Simulation summary

Formula  Case  Functional  Remark  Result
bare W(110) slab  surface W atom (bonded to H and 10 W; level with the adsorbate-free surface's top heavy atom; one of 2 alike) beside reacted MeSH (split into CH3S (on W) and H (on W)), coverage 0.88 × 10¹⁴ cm⁻²  r2SCAN on r2SCAN+rVV10 geometries  other products may be lower  ground-state partial charge on W from Bader analysis 0.12 e; net Bader charge of the core-ionized tungsten atom, core-hole charge included -0.46 e; initial-state ΔBE(W 4f7/2) range across like atoms (max − min) 0.07 eV
hydroxylated α-Al₂O₃(0001) surface with 15.3 bridging OH groups per nm²  C atom (bonded to H, 2 C and Mg; one of 5 alike) of intact adsorbed MgCp2, coverage 0.73 × 10¹⁴ cm⁻²  r2SCAN ΔSCF on r2SCAN+rVV10 geometries  its lab check passed, but had no case like this; partly dissociated, with a bond stretched by over 18%  C 1s XPS binding energy referred to the vacuum level of the surface before adsorption and calibrated to a single measured peak 287.80 eV
H interstitial in amorphous InGaZnO₄  168-atom supercell, sample 6  HSE06  a learned potential made the glass; not checked against measurements; the RPA puts such levels lower in energy  energy below the CB edge at which the formation energies of the most stable +1 site and the most stable -1 site cross (hydride only for charge -1) -0.95 eV; (+1/-1) charge transition level below the conduction band minimum, between the most stable site of each charge state -0.80 eV
Si-doped ZnO (P63mc, 1.39% of Zn sites substituted, 5.9×10²⁰ cm⁻³)  without spin-orbit coupling, periodic arrangement of neutral dopant atoms, undoped bulk r2SCAN cell dimensions  TASK on r2SCAN geometries  the same calculation in HSE06 missed its lab check  calculated change in the gap between the host-like VBM and CBM on doping -0.094 eV